| crystal | space group | theory | remark | highest optical phonon frequency at Γ [cm⁻¹] |
|---|---|---|---|---|
| MgZnGa6 | No. 123 | DFT-r2SCAN | without LO-TO splitting | 236 |